Simulation summary

| Crystal | Space group | System | Functional | Remark | Result |
|---|---|---|---|---|---|
| SrSc2O4 | Cmcm | Pb substituting for Sc, 1 in 12 | AM05 | doubtful: the moment doesn't fit the electron count, so bands are partly filled on this k-mesh | net spin magnetic moment per cell 0.778 Bohr magnetons; largest local spin magnetic moment μ_spin 0.189 Bohr magnetons |
| TiSn2O4 | P42/mbc | Cu-on-Sn substitution (Cu_Sn), 1 in every 8 substituted | PBEsol+SOC | doubtful | net spin magnetic moment per cell 0.462 Bohr magnetons; largest local spin magnetic moment μ_spin 0.238 Bohr magnetons; highest atom-resolved orbital moment m_L in absolute value 0.023 Bohr magnetons |
| trigonal GST-147 | - | W-on-Sb substitution (W_Sb) (site 2 of 2), 1 in every 16 substituted | MS-B86bl | - | net spin magnetic moment per cell 2.998 Bohr magnetons; largest local spin magnetic moment μ_spin 1.757 Bohr magnetons |
| TlNaCs2F6 | Fm-3m | Au-on-Tl substitution (Au_Tl), 1 in every 4 substituted | TASK | - | net spin magnetic moment per cell 1.996 Bohr magnetons; largest local spin magnetic moment μ_spin 1.133 Bohr magnetons |
| GaInCdO4 | Cm | Cu-on-Cd substitution (Cu_Cd), 1 in every 4 substituted | r2SCAN+D4 | - | net spin magnetic moment per cell 1 Bohr magnetons; largest local spin magnetic moment μ_spin 0.681 Bohr magnetons |
| rhombohedral scandium trifluoride | R-3c | neutral F self-interstitial (F_i), supercell size: 32 atoms | DFT-r2SCAN | - | net spin magnetic moment per cell 1 Bohr magnetons; largest local spin magnetic moment μ_spin 0.460 Bohr magnetons |
| PtLaSbO6 | P312 | neutral vacant Sb site (Vac_Sb), supercell size: 54 atoms | r2SCAN+D3(BJ) | - | net spin magnetic moment per cell 5 Bohr magnetons; largest local spin magnetic moment μ_spin 0.462 Bohr magnetons |
| Al3GaIn3P7 | Imm2 | Hf-on-In substitution (Hf_In) (site 1 of 3), 1 in every 6 substituted | GAM | doubtful | net spin magnetic moment per cell 0.190 Bohr magnetons; largest local spin magnetic moment μ_spin 0.093 Bohr magnetons |
| Cs7Fe4F15 | P21/c | Ga substituting for Fe (site 1 of 2), 1 in 8 | DFT-r2SCAN | - | net spin magnetic moment per cell 27 Bohr magnetons; largest local spin magnetic moment μ_spin 3.519 Bohr magnetons |
| Ba2TiRuO6 | Cmmm | La substituting for Ba, 1 in 6 | HISS | - | net spin magnetic moment per cell 5 Bohr magnetons; largest local spin magnetic moment μ_spin 1.315 Bohr magnetons |
| LiF2H | P63/mmc | neutral Li vacancy, 32-atom cell | DFT-PBEsol | - | net spin magnetic moment per cell 0.999 Bohr magnetons; largest local spin magnetic moment μ_spin 0.124 Bohr magnetons |
| Mn2Sr2BaSi4O14 | C2 | neutral vacant Si site (Vac_Si) (site 2 of 2), supercell size: 46 atoms | N12 | - | net spin magnetic moment per cell 14 Bohr magnetons; largest local spin magnetic moment μ_spin 3.524 Bohr magnetons |